At the r2SCAN level, Ti3NbCoAl5 [P4mm] shows a calculated bandgap energy of 0.00 eV. At the LAK level, Os2Fe4GaSn [Amm2] (+2.4% (010) biaxial strain) shows a net magnetization of 1.62 μB per atom. At the PBEsol level, NaNbO2 [P-6m2] shows a lowest zone-centre optic mode frequency (negative when imaginary) of 142.3 cm-1. At the optPBE-vdW level, LiBeP [P63/mmc] (remark: without LO-TO splitting) shows a highest Γ-point phonon frequency of 679 cm-1.